Calculations on o-ZrO2:Ge (Pca2₁, 12.5% of cations) with the dopants filling successive neighbouring cation planes stacked along [100] (stress-free, Zr28Ge4O64 cell) with r²SCAN+rVV10 (remark: not checked against measurements) yield a VRH bulk modulus of 200 GPa and a Hill average of the shear modulus, μH of 98 GPa.

Calculations on ZrO2, polar orthorhombic Pca21 structure, O sublattice 6.25% vacant with no charge compensation (stress-free, Zr32O60 cell) with r2SCAN (remark: not checked against measurements) yield a VRH bulk modulus of 189 GPa and a Hill average of the shear modulus, μH of 100 GPa.

Calculations on m-Hf0.5Zr0.5O2 (space group P21/c) with substitutional Y at 12.5% and Ti at 6.25% of cation sites plus charge-compensating vacancies at 3.12% of O sites (stress-free, one quasi-random Hf13Zr13Y4Ti2O62 cell) with r²SCAN+rVV10 (remark: not checked against measurements) yield a VRH bulk modulus of 158 GPa and a Hill average of the shear modulus, μH of 87 GPa.

With r2SCAN, we obtain for polar orthorhombic (Pca21) ZrO2 with Ce on 12.5% of the cation sites (stress-free, one quasi-random Zr28Ce4O64 cell) (remark: not checked against measurements) a VRH bulk modulus of 201 GPa and a Hill average of the shear modulus, μH of 96 GPa.

With r²SCAN+rVV10, we obtain for m-ZrO2 (space group P21/c) with substitutional Y at 3.12% and Ga at 3.12% of cation sites plus charge-compensating vacancies at 1.56% of O sites (stress-free, one quasi-random Zr30YGaO63 cell) (remark: not checked against measurements) a VRH bulk modulus of 166 GPa and a Hill average of the shear modulus, μH of 85 GPa.

Calculations on P21/c Hf0.75Zr0.25O2 with 12.5% of the cations replaced by La, charge-balanced by O vacancies at 3.12% site concentration (stress-free, one quasi-random Hf21Zr7La4O62 cell) with r²SCAN+rVV10 (remark: not checked against measurements) yield a VRH bulk modulus of 176 GPa and a Hill average of the shear modulus, μH of 83 GPa.

Calculations on tetragonal (P42/nmc) ZrO2 with Gd on 3.12% of the cation sites and Nb on 3.12% of the cation sites (stress-free, one quasi-random Zr30GdNbO64 cell) with r²SCAN+rVV10 (remark: not checked against measurements) yield a VRH bulk modulus of 191 GPa and a Hill average of the shear modulus, μH of 71 GPa.

With LDA, we obtain for polar o-HfO2 co-doped on the cation sublattice with Gd (12.5%) and Nb (12.5%) (stress-free, one quasi-random Hf24Gd4Nb4O64 cell) (remark: not checked against measurements) a VRH bulk modulus of 217 GPa and a Hill average of the shear modulus, μH of 108 GPa.

With HSE06, we obtain for Zr-doped polar orthorhombic HfO2 (Pca2₁) with Zr on 75% of cation sites (stress-free, one quasi-random Zr24Hf8O64 cell) (remark: not checked against measurements) a VRH bulk modulus of 213 GPa and a Hill average of the shear modulus, μH of 112 GPa.

Calculations on polar orthorhombic (Pca21) ZrO2 with Sr on 3.12% of the cation sites and compensating vacancies on 1.56% of the O sites (stress-free, one quasi-random Zr31SrO63 cell) with r²SCAN+rVV10 (remark: not checked against measurements) yield a VRH bulk modulus of 201 GPa and a Hill average of the shear modulus, μH of 102 GPa.

Calculations on polar orthorhombic (space group No. 29) ZrO2 with Sc on 6.25% of cation sites, compensating V_O on 1.56% and uncompensated V_O on 1.56% of O sites (stress-free, one quasi-random Zr30Sc2O62 cell) with r2SCAN (remark: not checked against measurements) yield a VRH bulk modulus of 201 GPa and a Hill average of the shear modulus, μH of 98 GPa.

Calculations on polar orthorhombic (space group No. 29) Hf0.5Zr0.5O2 with Sc on 6.25% of cation sites, compensating V_O on 1.56% and uncompensated V_O on 1.56% of O sites (stress-free, one quasi-random Hf15Zr15Sc2O62 cell) with r²SCAN+rVV10 (remark: not checked against measurements) yield a VRH bulk modulus of 212 GPa and a Hill average of the shear modulus, μH of 106 GPa.

With r²SCAN+rVV10, we obtain for polar o-ZrO2 co-doped on the cation sublattice with Lu (12.5%) and Nb (12.5%) (stress-free, one quasi-random Zr24Lu4Nb4O64 cell) (remark: not checked against measurements) a VRH bulk modulus of 193 GPa and a Hill average of the shear modulus, μH of 103 GPa.

Calculations on polar orthorhombic (Pca21) Hf0.5Zr0.5O2 with Tb on 12.5% of the cation sites and compensating vacancies on 3.12% of the O sites (stress-free, one quasi-random Hf14Zr14Tb4O62 cell) with r²SCAN+rVV10 (remark: not checked against measurements) yield a VRH bulk modulus of 209 GPa and a Hill average of the shear modulus, μH of 90 GPa.

With r2SCAN, we obtain for polar orthorhombic (Pca21) Hf0.5Zr0.5O2 with Ba on 6.25% of the cation sites and compensating vacancies on 3.12% of the O sites (stress-free, one quasi-random Hf15Zr15Ba2O62 cell) (remark: not checked against measurements) a VRH bulk modulus of 180 GPa and a Hill average of the shear modulus, μH of 95 GPa.

With r²SCAN+rVV10, we obtain for monoclinic (P21/c) HfO2 with C on 12.5% of the cation sites (stress-free, one quasi-random Hf28C4O64 cell) (remark: not checked against measurements) a VRH bulk modulus of 171 GPa and a Hill average of the shear modulus, μH of 77 GPa.

Calculations on yttrium–gallium co-doped tetragonal Hf0.5Zr0.5O2 (P42/nmc), on 3.12% and 3.12% of cation sites respectively, with 1.56% of O sites vacant as compensation (stress-free, one quasi-random Hf15Zr15YGaO63 cell) with r²SCAN+rVV10 (remark: not checked against measurements; the tetragonal cell is distorted, and is tetragonal only on average) yield a VRH bulk modulus of 183 GPa and a Hill average of the shear modulus, μH of 59 GPa.

With r2SCAN, we obtain for polar o-ZrO2 co-doped on the cation sublattice with Ba (3.12%) and Ta (6.25%) (stress-free, one quasi-random Zr29Ta2BaO64 cell) (remark: not checked against measurements) a VRH bulk modulus of 187 GPa and a Hill average of the shear modulus, μH of 98 GPa.

With r²SCAN+rVV10, we obtain for m-HfO2 (space group P21/c) with substitutional Y at 6.25% and Sc at 6.25% of cation sites plus charge-compensating vacancies at 3.12% of O sites (stress-free, one quasi-random Hf28Y2Sc2O62 cell) (remark: not checked against measurements) a VRH bulk modulus of 202 GPa and a Hill average of the shear modulus, μH of 95 GPa.

Calculations on t-Hf0.5Zr0.5O2:B (P42/nmc) with 6.25% B on the cation sublattice and 1.56% charge-compensating V_O on the O sublattice (stress-free, one quasi-random Hf15Zr15B2O63 cell) with r²SCAN+rVV10 (remark: not checked against measurements; the tetragonal cell is distorted, and is tetragonal only on average) yield a VRH bulk modulus of 213 GPa and a Hill average of the shear modulus, μH of 78 GPa.

Calculations on niobium and nitrogen co-doped monoclinic ZrO2 (P21/c) with cation-site and anion-site dopant fractions of 3.12% and 1.56% respectively (stress-free, one quasi-random Zr31NbO63N cell) with r²SCAN+rVV10 (remark: not checked against measurements) yield a VRH bulk modulus of 173 GPa and a Hill average of the shear modulus, μH of 93 GPa.

Calculations on polar orthorhombic (Pca21) Hf0.5Zr0.5O2 with In on 12.5% of the cation sites and Ta on 12.5% of the cation sites (stress-free, one quasi-random Hf12Zr12In4Ta4O64 cell) with LDA (remark: not checked against measurements) yield a VRH bulk modulus of 215 GPa and a Hill average of the shear modulus, μH of 108 GPa.

With PBEsol, we obtain for polar o-HfO2 co-doped on the cation sublattice with Ba (6.25%) and Mo (6.25%) (stress-free, one quasi-random Hf28Ba2Mo2O64 cell) (remark: not checked against measurements; uncertain, as one strain is very soft) a VRH bulk modulus of 168 GPa and a Hill average of the shear modulus, μH of 86 GPa.

With r²SCAN+rVV10, we obtain for P21/c Hf0.5Zr0.5O2 with 6.25% of the cations replaced by Sb, charge-balanced by O vacancies at 1.56% site concentration (stress-free, one quasi-random Hf15Zr15Sb2O63 cell) (remark: not checked against measurements) a VRH bulk modulus of 161 GPa and a Hill average of the shear modulus, μH of 91 GPa.

Calculations on Ce-doped polar orthorhombic Hf0.5Zr0.5O2 (Pca2₁) with Ce on 6.25% of cation sites (stress-free, one quasi-random Hf15Zr15Ce2O64 cell) with r2SCAN (remark: not checked against measurements) yield a VRH bulk modulus of 210 GPa and a Hill average of the shear modulus, μH of 107 GPa.

Calculations on polar orthorhombic (space group No. 29) HfO2 co-substituted with La (6.25% of cation sites) and Gd (6.25% of cation sites) plus compensating O-site vacancies (3.12% of O sites) (stress-free, one quasi-random Hf28La2Gd2O62 cell) with r2SCAN (remark: not checked against measurements) yield a VRH bulk modulus of 209 GPa and a Hill average of the shear modulus, μH of 89 GPa.

With r2SCAN, we obtain for polar orthorhombic (Pca21) ZrO2 with Y on 12.5% of the cation sites and F on 6.25% of the anion sites (stress-free, one quasi-random Zr28Y4O60F4 cell) (remark: not checked against measurements) a VRH bulk modulus of 199 GPa and a Hill average of the shear modulus, μH of 97 GPa.

With r2SCAN, we obtain for polar o-ZrO2 co-doped on the cation sublattice with Ca (3.12%) and Mo (3.12%) (stress-free, one quasi-random Zr30CaMoO64 cell) (remark: not checked against measurements) a VRH bulk modulus of 172 GPa and a Hill average of the shear modulus, μH of 98 GPa.

Calculations on polar orthorhombic (Pca21) Hf0.5Zr0.5O2 with Gd on 12.5% of the cation sites and compensating vacancies on 3.12% of the O sites (stress-free, one quasi-random Hf14Zr14Gd4O62 cell) with HSE06 (remark: not checked against measurements) yield a VRH bulk modulus of 196 GPa and a Hill average of the shear modulus, μH of 88 GPa.

Calculations on polar orthorhombic (space group No. 29) ZrO2 co-substituted with Al (6.25% of cation sites) and Y (6.25% of cation sites) plus compensating O-site vacancies (3.12% of O sites) (stress-free, one quasi-random Zr28Al2Y2O62 cell) with PBEsol (remark: not checked against measurements; a more distorted form of the stress-free polar phase is lower) yield a VRH bulk modulus of 184 GPa and a Hill average of the shear modulus, μH of 81 GPa.

With LDA, we obtain for polar orthorhombic (Pca21) HfO2 with Ce on 25% of the cation sites (stress-free, one quasi-random Hf24Ce8O64 cell) (remark: not checked against measurements) a VRH bulk modulus of 232 GPa and a Hill average of the shear modulus, μH of 97 GPa.

Calculations on polar orthorhombic (space group No. 29) Hf0.5Zr0.5O2 co-substituted with La (6.25% of cation sites) and Ce (3.12% of cation sites) plus compensating O-site vacancies (1.56% of O sites) (stress-free, one quasi-random Zr15Hf14La2CeO63 cell) with HSE06 (remark: not checked against measurements) yield a VRH bulk modulus of 197 GPa and a Hill average of the shear modulus, μH of 97 GPa.